Calculated properties

We ran G0W0@ωB97X-D3(BJ)//ωB97X-D3(BJ) on gaseous SiH3(OtBu) (name: (tert-butoxy)silane) (remark: not checked against measurements) and found that its binding energy of occupied level 12 (counted from the highest, with levels of like energy grouped) is 22.7 eV, its binding energy of occupied level 13 (counted from the highest, with levels of like energy grouped) is 25.3 eV and its binding energy of occupied level 14 (counted from the highest, with levels of like energy grouped) is 31.0 eV.